r²SCAN with spin–orbit coupling gives AgP15 (P-1) (remark: The undoped crystal's own electrons and holes change the coefficient by 10 μV/K or more up to 10¹⁸ per cm³ at 900 K, and the second set's often at heavier doping and lower temperature too. Those values hang on the gap, and on giving electrons and holes the same relaxation time. r2SCAN usually makes a gap too narrow. HSE06 gives these bands a gap of 1.64 eV) an undoped conductivity σ divided by scattering time τ at 600 K of 9e-05 ×10¹⁸ per Ω m s and an undoped conductivity σ divided by scattering time τ at 900 K of 0.0069 ×10¹⁸ per Ω m s.
HSE06 with spin–orbit coupling gives holes in chalcopyrite InGaP2 (I-42d) a thermoelectric power at 600 K and a carrier density of 1e+18 cm⁻³ of 618 uV/K, a thermoelectric power at 600 K and a carrier density of 1e+19 cm⁻³ of 421 uV/K, a thermoelectric power at 600 K and a carrier density of 1e+20 cm⁻³ of 234 uV/K and a thermoelectric power at 600 K and a carrier density of 1e+21 cm⁻³ of 85 uV/K.
r²SCAN+U predicts that InCr2VO6 (R3) (at 300 K) has a 50% thermal conductivity accumulation frequency of 72 cm-1 and a 90% thermal conductivity accumulation frequency of 173 cm-1.
r²SCAN+rVV10 and r²SCAN predicts that Rb3BP2 (C2/c) has a Fröhlich electron-phonon coupling parameter for holes of 5.04, a hole polaron binding energy of 117 meV and an effective LO phonon energy ħω_LO of 22 meV.
DFT-r2SCAN predicts that BeTe (F-43m) has an rms atomic displacement of beryllium per Cartesian direction at 0 K of 0.069 Å and an rms atomic displacement of tellurium per Cartesian direction at 0 K of 0.036 Å.
r²SCAN with spin–orbit coupling gives electrons in the conduction band of CaB2S4 (Cccm) a maximum power factor per unit relaxation time (PF/τ) at 300 K of 3.2 ×10¹⁰ W/(m K² s), a maximum power factor per unit relaxation time (PF/τ) at 600 K of 8.8 ×10¹⁰ W/(m K² s) and a maximum power factor per unit relaxation time (PF/τ) at 900 K of 16 ×10¹⁰ W/(m K² s).
r²SCAN with spin–orbit coupling predicts that mobile holes (h⁺) in zinc tantalate (C2/m) has a maximum power factor per unit relaxation time (PF/τ) at 300 K of 19 ×10¹⁰ W/(m K² s), a maximum power factor per unit relaxation time (PF/τ) at 600 K of 34 ×10¹⁰ W/(m K² s) and a maximum power factor per unit relaxation time (PF/τ) at 900 K of 40 ×10¹⁰ W/(m K² s).
DFT-r2SCAN predicts that La2Ag2O2SeS (P4mm) has a specific heat cv at 298 K of 0.287 J/(g K).
r²SCAN+rVV10 predicts that Cd2SeS (P-4m2) has an rms thermal displacement of Cd atoms parallel to c at 298 K of 0.147 Å, a u_rms,⊥c(Cd, 298 K) of 0.146 Å, an rms thermal displacement of Se atoms parallel to c at 298 K of 0.130 Å, a u_rms,⊥c(Se, 298 K) of 0.132 Å, an rms thermal displacement of S atoms parallel to c at 298 K of 0.132 Å and a u_rms,⊥c(S, 298 K) of 0.127 Å.
DFT-r2SCAN predicts that CoCr2Se3S (Cm) (at 300 K) has a κL of 3.7 W/(m K), a κ_lat without phonon-isotope scattering of 3.7 W/(m K), a lattice thermal conductivity at a crystallite size of 100 nm of 2.7 W/(m K), a phononic thermal diffusivity of 1.8 mm²/s, an isochoric heat capacity per unit volume of 2.09 MJ/(m³ K) and a heat-capacity-weighted anharmonic phonon linewidth as a percentage of frequency of 1.5.
DFT-r2SCAN predicts that chalcopyrite Ga2AsP (at 600 K) has a 50% thermal conductivity accumulation frequency of 54 cm-1 and a 90% thermal conductivity accumulation frequency of 123 cm-1.
DFT-r2SCAN predicts that lithium ozonide (Imm2) (remark: without LO-TO splitting) has a top zone-centre optical mode of 1115 cm-1.
DFT-r2SCAN predicts that Sr2HfSnO6 (P21/c) (at 300 K) has a median phonon mean free path for heat conduction of 34 nm, a median group velocity vg of the heat carriers of 3.0 km/s and a median τph (heat carriers) of 9.1 ps.
r²SCAN+rVV10 predicts that SrLaAgS3 (P21/m) has a mean vibrational wavenumber of the Ag sublattice of 82 cm-1, a mean vibrational wavenumber of the Sr sublattice of 111 cm-1, a mean vibrational wavenumber of the La sublattice of 112 cm-1 and a mean vibrational wavenumber of the S sublattice of 213 cm-1.
DFT-r2SCAN predicts that BaSnTeO6 (P-31c) (at 600 K) has a 50% thermal conductivity accumulation frequency of 63 cm-1 and a 90% thermal conductivity accumulation frequency of 237 cm-1.
r²SCAN with spin–orbit coupling gives electrons in the conduction band of CuGa2AsS2 (I-4m2) (remark: The undoped crystal's own electrons and holes change the coefficient by 10 μV/K or more up to 10¹⁸ per cm³ at 600 K and up to 10¹⁹ at 900 K, and the second set's often at heavier doping and lower temperature too. Those values hang on the gap, and on giving electrons and holes the same relaxation time. r2SCAN usually makes a gap too narrow. HSE06 gives these bands a gap of 1.14 eV) a peak relaxation-time-normalized power factor at 600 K with S at least 100 μV K⁻¹ in absolute value of 3.6 ×10¹⁰ W/(m K² s).